LDA gives A15 AuNb3 a mean density of states in a window of roughly ±0.4 eV centred on EF of 1.179 states/eV per atom.